Calculated properties

At the r²SCAN+rVV10 level, ordered Mg0.5Cd0.5Te [P3m1] shows a shear modulus of 12.8 GPa, an E-modulus of 34.8 GPa, a Poisson's ratio σ of 0.36, a crystal density of 4.78 g/cc, an inverse volume compressibility of 40.2 GPa and a Ranganathan–Ostoja-Starzewski anisotropy index of 0.23. At the r²SCAN level, IrPd3As8 [R-3] shows a shear modulus of 56.8 GPa, an E-modulus of 149 GPa, a Poisson's ratio σ of 0.31, a crystal density of 8.49 g/cc, an inverse volume compressibility of 132 GPa and a Ranganathan–Ostoja-Starzewski anisotropy index of 0.62. At the r²SCAN level, ordered Ba0.25Sr0.75In [P4/mmm] shows a shear modulus of 19.3 GPa, an E-modulus of 47.4 GPa, a Poisson's ratio σ of 0.23, a crystal density of 5.13 g/cc, an inverse volume compressibility of 29.3 GPa and a Ranganathan–Ostoja-Starzewski anisotropy index of 1.1. According to r²SCAN, AgBiF4 [I4_1/amd] has a shear modulus of 23.1 GPa, an E-modulus of 63.4 GPa, a Poisson's ratio σ of 0.37, a crystal density of 7.18 g/cc, an inverse volume compressibility of 82.8 GPa and a Ranganathan–Ostoja-Starzewski anisotropy index of 0.21. At the r²SCAN level, Ag3Sc(AsO4)2 [C2/m] shows a shear modulus of 18.5 GPa, an E-modulus of 52.3 GPa, a Poisson's ratio σ of 0.41, a crystal density of 5.74 g/cc, an inverse volume compressibility of 98.2 GPa and a Ranganathan–Ostoja-Starzewski anisotropy index of 6.6. According to r²SCAN+rVV10, Cs3Nb2S11 [P21/c] has a shear modulus of 6.3 GPa, an E-modulus of 16.9 GPa, a Poisson's ratio σ of 0.34, a crystal density of 3.34 g/cc, an inverse volume compressibility of 17.4 GPa and a Ranganathan–Ostoja-Starzewski anisotropy index of 1.0. According to r²SCAN, TiPt5P [P4/mmm] has a shear modulus of 68.8 GPa, an E-modulus of 188 GPa, a Poisson's ratio σ of 0.37, a crystal density of 16.5 g/cc, an inverse volume compressibility of 240 GPa and a Ranganathan–Ostoja-Starzewski anisotropy index of 0.63. At the r²SCAN level, Tb2Co2I [P6_3/mmc] shows a shear modulus of 31.0 GPa, an E-modulus of 79.5 GPa, a Poisson's ratio σ of 0.28, a crystal density of 7.99 g/cc, an inverse volume compressibility of 59.5 GPa and a Ranganathan–Ostoja-Starzewski anisotropy index of 0.36. According to r²SCAN, NiPtSi2 [P2_1/m] has a shear modulus of 86.2 GPa, an E-modulus of 224 GPa, a Poisson's ratio σ of 0.30, a crystal density of 9.51 g/cc, an inverse volume compressibility of 187 GPa and a Ranganathan–Ostoja-Starzewski anisotropy index of 0.40. At the r²SCAN level, Gd2CI [P6_3/mmc] shows a shear modulus of 44.8 GPa, an E-modulus of 110 GPa, a Poisson's ratio σ of 0.23, a crystal density of 7.98 g/cc, an inverse volume compressibility of 66.4 GPa and a Ranganathan–Ostoja-Starzewski anisotropy index of 0.05. According to r²SCAN, BaCa3F8 [Pm-3m] has a shear modulus of 34.9 GPa, an E-modulus of 91.3 GPa, a Poisson's ratio σ of 0.31, a crystal density of 3.78 g/cc, an inverse volume compressibility of 79.5 GPa and a Ranganathan–Ostoja-Starzewski anisotropy index of 0.32. At the r²SCAN level, Sr6PdAu5 [Cmmm] shows a shear modulus of 19.5 GPa, an E-modulus of 50.9 GPa, a Poisson's ratio σ of 0.31, a crystal density of 8.23 g/cc, an inverse volume compressibility of 44.3 GPa and a Ranganathan–Ostoja-Starzewski anisotropy index of 0.01. According to r²SCAN+rVV10, C12H15N3O [P-1] has a shear modulus of 5.7 GPa, an E-modulus of 14.9 GPa, a Poisson's ratio σ of 0.30, a crystal density of 1.36 g/cc, an inverse volume compressibility of 11.9 GPa and a Ranganathan–Ostoja-Starzewski anisotropy index of 1.7. At the r²SCAN level, Y2MoCoSi2C [Cm] shows a shear modulus of 63.5 GPa, an E-modulus of 163 GPa, a Poisson's ratio σ of 0.29, a crystal density of 5.75 g/cc, an inverse volume compressibility of 127 GPa and a Ranganathan–Ostoja-Starzewski anisotropy index of 1.0. According to r²SCAN, HfCoCuAl [P-3m1] has a shear modulus of 78.3 GPa, an E-modulus of 198 GPa, a Poisson's ratio σ of 0.27, a crystal density of 9.28 g/cc, an inverse volume compressibility of 141 GPa and a Ranganathan–Ostoja-Starzewski anisotropy index of 0.01. At the r²SCAN+U level, CoFe(PO4)2 [P1] shows a shear modulus of 38.2 GPa, an E-modulus of 105 GPa, a Poisson's ratio σ of 0.37, a crystal density of 3.59 g/cc, an inverse volume compressibility of 132 GPa and a Ranganathan–Ostoja-Starzewski anisotropy index of 1.5. According to r²SCAN+rVV10, C12H10Cl3N2Sb [P-1] has a shear modulus of 7.2 GPa, an E-modulus of 19.0 GPa, a Poisson's ratio σ of 0.32, a crystal density of 2.05 g/cc, an inverse volume compressibility of 13.0 GPa and a Ranganathan–Ostoja-Starzewski anisotropy index of 19. According to r²SCAN, Sc2Au2Ga [P4/mbm] has a shear modulus of 36.4 GPa, an E-modulus of 98.0 GPa, a Poisson's ratio σ of 0.35, a crystal density of 9.48 g/cc, an inverse volume compressibility of 106 GPa and a Ranganathan–Ostoja-Starzewski anisotropy index of 1.2. According to r²SCAN, K6Si2O7 [P2_1/c] has a shear modulus of 23.4 GPa, an E-modulus of 60.1 GPa, a Poisson's ratio σ of 0.28, a crystal density of 2.63 g/cc, an inverse volume compressibility of 45.5 GPa and a Ranganathan–Ostoja-Starzewski anisotropy index of 0.15. According to r²SCAN, Ti4SiPN2 [P-6m2] has a shear modulus of 119 GPa, an E-modulus of 297 GPa, a Poisson's ratio σ of 0.25, a crystal density of 4.72 g/cc, an inverse volume compressibility of 192 GPa and a Ranganathan–Ostoja-Starzewski anisotropy index of 0.49. According to r²SCAN+rVV10, MnTi5Te10 [P-1] has a shear modulus of 26.6 GPa, an E-modulus of 64.7 GPa, a Poisson's ratio σ of 0.21, a crystal density of 6.19 g/cc, an inverse volume compressibility of 36.3 GPa and a Ranganathan–Ostoja-Starzewski anisotropy index of 0.51. According to r²SCAN, HfZrFeCo [F-43m] has a shear modulus of 73.6 GPa, an E-modulus of 189 GPa, a Poisson's ratio σ of 0.28, a crystal density of 9.97 g/cc, an inverse volume compressibility of 145 GPa and a Ranganathan–Ostoja-Starzewski anisotropy index of 0.19. At the r²SCAN level, ordered Mg0.5Cd0.5S [P3m1] shows a shear modulus of 18.6 GPa, an E-modulus of 50.5 GPa, a Poisson's ratio σ of 0.36, a crystal density of 3.47 g/cc, an inverse volume compressibility of 59.8 GPa and a Ranganathan–Ostoja-Starzewski anisotropy index of 0.13. According to r²SCAN+rVV10, CsGaTe2 [C2/c] has a shear modulus of 8.9 GPa, an E-modulus of 23.4 GPa, a Poisson's ratio σ of 0.32, a crystal density of 4.88 g/cc, an inverse volume compressibility of 21.3 GPa and a Ranganathan–Ostoja-Starzewski anisotropy index of 1.4. According to r²SCAN, TiTa3C4 [Pm-3m] has a shear modulus of 233 GPa, an E-modulus of 564 GPa, a Poisson's ratio σ of 0.21, a crystal density of 12.2 g/cc, an inverse volume compressibility of 323 GPa and a Ranganathan–Ostoja-Starzewski anisotropy index of 0.16. According to r²SCAN+rVV10, C9H11NO6S [P-1] has a shear modulus of 6.0 GPa, an E-modulus of 16.1 GPa, a Poisson's ratio σ of 0.33, a crystal density of 1.73 g/cc, an inverse volume compressibility of 14.0 GPa and a Ranganathan–Ostoja-Starzewski anisotropy index of 5.7. At the r²SCAN level, BaZn6Ge2 [P4/mmm] shows a shear modulus of 34.5 GPa, an E-modulus of 87.1 GPa, a Poisson's ratio σ of 0.26, a crystal density of 6.70 g/cc, an inverse volume compressibility of 59.8 GPa and a Ranganathan–Ostoja-Starzewski anisotropy index of 1.3. According to r²SCAN, Cu3Ag [Pmmm] has a shear modulus of 38.7 GPa, an E-modulus of 106 GPa, a Poisson's ratio σ of 0.37, a crystal density of 9.56 g/cc, an inverse volume compressibility of 141 GPa and a Ranganathan–Ostoja-Starzewski anisotropy index of 5.2. According to r²SCAN+rVV10, C12H19BiN2O4S [Pc] has a shear modulus of 4.1 GPa, an E-modulus of 10.6 GPa, a Poisson's ratio σ of 0.29, a crystal density of 2.08 g/cc, an inverse volume compressibility of 8.2 GPa and a Ranganathan–Ostoja-Starzewski anisotropy index of 2.3. According to r²SCAN, La2PdSn3 [Cm] has a shear modulus of 28.5 GPa, an E-modulus of 75.2 GPa, a Poisson's ratio σ of 0.32, a crystal density of 7.66 g/cc, an inverse volume compressibility of 68.6 GPa and a Ranganathan–Ostoja-Starzewski anisotropy index of 0.78. According to r²SCAN+U, MgMnSi2O6 [C2/c] has a shear modulus of 52.3 GPa, an E-modulus of 135 GPa, a Poisson's ratio σ of 0.29, a crystal density of 3.36 g/cc, an inverse volume compressibility of 102 GPa and a Ranganathan–Ostoja-Starzewski anisotropy index of 0.48. When MgMnSi2O6 (kanoite, P21/c) is measured, the density is 3.6 g/cm³ (calculated from X-ray cell, natural Mn1.02Mg0.88Fe0.10). At the r²SCAN level, Ba2Cu2In [Cmmm] shows a shear modulus of 16.0 GPa, an E-modulus of 40.5 GPa, a Poisson's ratio σ of 0.26, a crystal density of 5.76 g/cc, an inverse volume compressibility of 27.1 GPa and a Ranganathan–Ostoja-Starzewski anisotropy index of 1.5.